TaSi$_2$C$_3$ [P3m1], (0001) plane strained biaxially by -2.4%, remaining dimensions unchanged | DFT (PBEsol) | electronic DOS in a window of about ±0.4 eV centered on the Fermi energy 0.221 states/eV per atom | elastic strain energy 22.44 meV/atom | ⟨σ$_∥$⟩ (tension positive) -13.55 GPa
TaWB$_4$ [P$\bar{6}$m2] | DFT (PBEsol) | electronic DOS in a window of about ±0.4 eV centered on the Fermi energy 0.228 states/eV per atom
Hf$_2$Ta$_3$O$_{10}$ [C2/m] | DFT (PBEsol) | electronic DOS in a window of about ±0.4 eV centered on the Fermi energy 0.469 states/eV per atom
Mo$_4$Cr$_4$CN$_7$ [P3m1] | DFT (PBEsol) (remark: doubtful) | electronic DOS in a window of about ±0.4 eV centered on the Fermi energy 0.568 states/eV per atom
Sn$_4$S$_4$Se$_3$Te [P3m1], +2% [11$\bar{2}$0] uniaxial strain, lateral dimensions fixed | DFT-LDA | electronic DOS in a window of about ±0.4 eV centered on the Fermi energy 0.171 states/eV per atom
Co$_6$GeSi$_5$ [Pmm2], uniaxial strain ∥ [001]: -0.75% | DFT (PBE) | electronic DOS in a window of about ±0.4 eV centered on the Fermi energy 0.627 states/eV per atom | spin polarization near E$_F$ -6.87 % | max. atomic spin moment m$_s$ 0.479 Bohr magnetons
TiVO$_4$ [P$\bar{4}$2$_1$m], -3% [001] uniaxial strain, lateral dimensions fixed | DFT (PBEsol) | electronic DOS in a window of about ±0.4 eV centered on the Fermi energy 0.387 states/eV per atom | spin polarization near E$_F$ 72.04 % | max. atomic spin moment m$_s$ 0.685 Bohr magnetons | longitudinal stress in uniaxial tension (+) or compression (−) -15.01 GPa
FeNbTe$_4$ [Pm] | DFT-LDA | electronic DOS in a window of about ±0.4 eV centered on the Fermi energy 0.686 states/eV per atom